We ran r2SCAN on a vanadium-on-Ta substitution in a sheet of Ta2CS2 (site fraction 1/14) and found that its lattice constant a is 3.273 Å, its height between the outermost atoms is 5.591 Å, its mean distance from the doped site to its 6 nearest neighbours is 2.305 Å and its change in area per atom is -0.777 %.

We ran r2SCAN on La5Ag3 (P4/mmm) and found that its lattice constant a is 3.845 Å and its lattice constant c is 16.19 Å.

In experiments on MgV2O4 (Fd-3m), a = 8.416 Å (spinel). When spinel MgV2O4 is calculated with PBEsol (remark: not the ground state), the lattice constant a is 8.344 Å.

When In5AsSb4 (Cm) is calculated with r2SCAN, the lattice constant a is 15.16 Å, the lattice constant b is 4.585 Å, the lattice constant c is 11.20 Å, the density is 5.579 g/cm³, the mean distance to the nearest neighbour is 2.765 Å and the β of the conventional cell is 119.7 °.

When a Sr-on-La substitution in La3HfBi5 (P6_3/mcm) (site fraction 1/12) is calculated with r2SCAN, the lattice constant a is 9.865 Å, the lattice constant c is 6.586 Å, the mean distance from the doped site to its 9 nearest neighbours is 3.500 Å and the change in volume per atom is 0.315 %.

We ran r2SCAN on a B-on-Si substitution (next to 1 C) in Si5CGe4 (I-4) (site fraction 1/15) and found that its lattice constant a is 8.276 Å, its lattice constant c is 5.255 Å, its mean distance from the doped site to its nearest neighbour is 1.677 Å and its change in volume per atom is -2.537 %.

We ran HSE06 on ordered In0.4Ga0.6P0.4Sb0.6 (Cm) and found that its lattice constant a is 14.13 Å, its lattice constant b is 4.264 Å, its lattice constant c is 10.38 Å, its density is 5.261 g/cm³, its mean distance to the nearest neighbour is 2.499 Å and its β of the conventional cell is 119.1 °.

We ran r2SCAN on Sn substituting for Sb (site 3 of 4) in HgGa4Sb4Te (R3m) (1 in 16) and found that its lattice constant a is 4.370 Å, its lattice constant c is 54.41 Å, its mean distance from the doped site to its 4 nearest neighbours is 2.626 Å and its change in volume per atom is -0.055 %.